We ran r²SCAN on an O atom (bonded to 2 In, 1 Ga and 1 Zn; 3.22 Å from the defect) at interstitial H (charge +1; as a hydroxyl; nearest metals Zn at 2.3 Å, Zn at 2.4 Å, In at 2.7 Å, In at 2.8 Å and Ga at 2.9 Å) in a-In–Ga–Zn–O with cation ratio In:Ga:Zn = 4:2:3 (remark: not checked against measurements; a learned potential made the glass; the structure isn't a minimum in HSE06; includes a lasting rearrangement of the glass; without the cell's charged background, about 0.2 eV higher per unit of positive charge; with the core hole its sign may differ) and found that its ΔEB(O 1s, initial state) with respect to the pristine-film O average is 0.16 eV and its initial-state ΔBE(O 1s) vs. the same atom without the defect is 0.03 eV.